Calculated properties

Task: estimate the HSE06 on r²SCAN geometries result for an H atom (neighbours In at 1.89 Å (which has 5 O), In at 1.97 Å (4 O); nearest O at 2.87 and 2.93 Å) at an O vacancy holding one H (charge +1; as H on metal; the missing O was bonded to 3 In and 1 Ga; nearest metals In at 2.1 Å, In at 2.1 Å, Ga at 2.4 Å, In at 2.6 Å and In at 3.6 Å) in indium gallium oxide (amorphous, 3 In per 1 Ga) (remark: such values missed their lab check, which had only other elements; a learned potential made the glass).
Answer: quadrupole coupling C_Q of ²H 0.059 MHz and field-gradient asymmetry η 0.23

Task: estimate the r²SCAN+rVV10 result for the removal of one surface atom as SiBr2(g) on Si(111)-(2×2) with adatoms and rest atoms and 3.9 HBr nm⁻² adsorbed on the initially clean surface (1.53 nm² cell) (remark: not checked against measurements; a rebuilt layer, which a real surface needn't reach; an upper bound).
Answer: removal energy (at the easiest site found, with any ligands taken from the surface) 4.14 eV

Task: estimate the r²SCAN+rVV10//rev-vdW-DF2 result for the reaction HCOOH* → HCO* + OH* on Ru(0001) precovered with 1.3 cod per nm² (1.59 nm² cell, cod: 1,5-cyclooctadiene) (remark: not checked against measurements).
Answer: reaction energy (each species adsorbed separately) -0.58 eV

Task: estimate the r²SCAN+rVV10 result for an N atom (bonded to H, and to 3 Ir of the surface) of intact adsorbed NH on Ir(111) surface with a 1/4 ML (2×2) oxygen overlayer in fcc hollow sites (coverage 0.98 per nm²).
Answer: bond length N-H 1.02 Å, shortest bond length N-Ir (to the surface) 1.99 Å, longest bond length N-Ir (to the surface) 2.01 Å and height above the adsorbate-free surface's top heavy atom 0.1 Å

Task: estimate the harmonic transition-state theory on RPBE//rev-vdW-DF2 result for the reaction Co(CH3N(CH3)CH2CHN(CH3)CH3)* → Co* + CH3N(CH3)CH2CHN(CH3)CH3* on Co/Si-terminated CoSi2(110).
Answer: log10 of the forward rate constant in s⁻¹ (200 °C) 12.9, log10 of the forward rate constant in s⁻¹ (300 °C) 13.0, log10 of the forward rate constant in s⁻¹ (400 °C) 13.0 and log10 of the backward rate constant in s⁻¹ (300 °C, per site at unit coverages) 8.3

Task: estimate the B3LYP-D4/C-PCM result for the second transition state in the aqueous cleavage of the Si-C bond of Si(OH)2F-CH3 (a cluster model of a low-k organosilicate) by water (helped by NH3) (3 further explicit waters, etchant at 1 mol/L, associative path; at this point: Si-C breaks and H transfer).
Answer: Si-C distance (bond to the leaving group) 2.458 Å and magnitude of the imaginary frequency 1308 cm-1

Task: estimate the r2SCAN result for the metal with the most spin at an O vacancy (charge +1) in amorphous Ga-Zn oxide (Ga:Zn = 2:1) (remark: not checked against measurements; a learned potential made the glass; this method's Ga and In couplings were 30 to 70% too small in two measured radicals; the isotropic part lacks core polarization; such forms are almost never the stable ones; some sites may ionize in a larger cell).
Answer: isotropic ⁶⁹Ga hyperfine coupling (mean over 31 sites where that is Ga) 2042 MHz, isotropic ⁶⁹Ga hyperfine coupling (lowest of 31 sites where that is Ga) 958 MHz, isotropic ⁶⁹Ga hyperfine coupling (highest of 31 sites where that is Ga) 3353 MHz, scatter (1σ) of the isotropic ⁶⁹Ga hyperfine coupling (over 31 sites where that is Ga) 725 MHz, isotropic ⁶⁹Ga hyperfine coupling (mean over the 26 sites where it's bonded to 3 O) 2082 MHz and isotropic ⁶⁹Ga hyperfine coupling (mean over the 5 sites where it's bonded to 4 O) 1833 MHz

Task: estimate the ωB97M-V//r²SCAN+rVV10 result for the reaction Ga(SCH3)* + 2 F* → Ga vacancy + GaF2(SCH3)(g) at a top Ga atom (originally bonded to 5 F) on GaF3(01-12) at its fivefold site (2.01 nm² cell) (remark: not checked against measurements).
Answer: desorption energy of the etch product 4.51 eV

Task: estimate the LAK ΔSCF on r²SCAN geometries result for an O atom (neighbours Zn at 1.96 Å (which has 4 O), Zn at 2.01 Å (4 O), Zn at 2.04 Å (4 O), In at 2.17 Å (3 O); 2.91 Å from the defect) at an O vacancy (charge 0; the missing O was bonded to 2 In and 2 Zn; nearest metals In at 1.7 Å, Zn at 1.9 Å, Zn at 2.1 Å, In at 2.9 Å and Zn at 3.2 Å) in indium zinc oxide (amorphous, 1 In per 5 Zn) (remark: not checked against measurements; a learned potential made the glass; it may ionize in a larger cell).
Answer: core-level O 1s binding-energy shift (relative to its element's mean in the defect-free film) -0.40 eV

Q: What does r²SCAN ΔSCF give for a Zn atom (with a share of the trapped electrons; neighbours O at 1.90, 1.96 and 2.08 Å; nearest metal Zn at 2.62 Å; 3.04 Å from the defect) at interstitial H (charge -1; as a hydroxyl; nearest metals Ga at 2.3 Å, In at 2.8 Å, In at 2.8 Å, In at 2.9 Å and Ga at 2.9 Å) in a-In–Ga–Zn–O with cation ratio In:Ga:Zn = 2:3:1 (remark: not checked against measurements; a learned potential made the glass; metals trap two of the electrons, and in HSE06 such forms are almost never as stable as charge +1; includes a lasting rearrangement of the glass; without the cell's charged background, about 0.2 eV higher per unit of positive charge)?
A: The core-level Zn 2p binding-energy shift (relative to its element's mean in the defect-free film) is 0.21 eV.

Q: What does r²SCAN on rescaled PBEsol geometries give for a freestanding 0.73 nm thick membrane with (110) surface orientation, made of nickel (Fm-3m) (6 atomic layers, 300 K, current along [001]) (remark: not checked against measurements)?
A: The ballistic conductance per width is 12.9 G₀/nm, the ballistic conductance per cross-sectional area is 1.35 ×10¹⁵ S/m², the ratio to the bulk's ballistic conductance per area is 0.803, the ratio to the bulk's conductivity (at the same constant relaxation time) is 0.786 and the share of the ballistic conductance in the majority spin channel is 35 %.

Q: What does r²SCAN+rVV10 give for a Pca2_1 ZrO2 (011) slab in vacuum (8 cation layers) (polar axis c, at -1.5% biaxial strain, bare) (remark: not checked against measurements; it may have no barrier to the lower form; only metastable)?
A: The spacing between cation layers 7 and 8 (counted from the polarization's positive face) is 1.545 Å.

Q: What does r2SCAN give for an O atom (neighbours Zn at 1.89 Å (which has 3 O), Zn at 1.99 Å (4 O), Zn at 2.10 Å (6 O), In at 2.19 Å (6 O); 2.65 Å from the defect) at an O vacancy (charge 0; the missing O was bonded to 1 In and 3 Zn; nearest metals In at 1.9 Å, Zn at 2.0 Å, Zn at 2.3 Å, Zn at 2.4 Å and In at 2.9 Å) in indium zinc oxide (amorphous, 1 In per 1 Zn) (remark: not checked against measurements; a learned potential made the glass; it may ionize in a larger cell; with the core hole its sign may differ)?
A: The initial-state O 1s binding-energy shift (relative to its element's mean in the defect-free film) is 0.14 eV and the initial-state O 1s binding-energy shift (relative to the same atom without the defect) is 0.48 eV.

Q: What does r²SCAN+rVV10 give for the etch step (*O)2SiF2 + Cl(g) → (*O)SiClF2 + *O• (Cl• breaking the Si-O back bond, from the Si side) on amorphous SiO2 with 4.1 F per nm² (at a site where one Si atom starts bonded to F at 1.56, F at 1.58, O at 1.60, O at 1.61 Å, 1.45 nm² cell) (remark: this method missed its lab check on barriers; a lower path may exist; one patch of a glass that a learned potential made; one site of one small amorphous model; semilocal DFT tends to lower or remove radicals' barriers; the surface is metastable, as it has a lower form)?
A: The activation barrier (from the adsorbed state) is 1.63 eV, the reverse barrier is 0.32 eV and the overall barrier (largest rise from any state to a later one) is 1.63 eV.

Q: What does one-shot HSE06 on r²SCAN+rVV10 orbitals and geometries give for a free-standing (01-11) film of 6 cation layers cut from hexagonal (P-3m1) La2O3 (indexed on a 3.9 × 3.9 × 6.1 Å cell, 2×1 cell, with 1 × (3 O replaced by 2 N) on each face per 55 Å² cell) (remark: not checked against measurements; the k-mesh can miss a band edge)?
A: The electron affinity (from the bulk band edge, mean of both faces) is -0.31 eV.

Task: estimate the rev-vdW-DF2 result for the band of the Hf-Cl stretch of Cl bonded to Hf (one mode per cell) at the reacting site after the step HfCl4 → HfCl3* + Cl* on adsorbate-free GaN(10-10) (1.0 nm² cell) (remark: the product may have lower forms).
Answer: mean length of the stretching bonds 2.315 Å